orthorhombic Li₂BeOF₂ (space group Cmc2₁, #36) / PBE0 / calculated Eg^dir: 8.55 eV / crystallographic density Dx: 2.39 g/cm³ / energy above the convex hull of competing phases: 104 meV/atom
HgZnF4 (space group Cmmm) / HSE06 hybrid DFT / calculated Eg^dir: 3.42 eV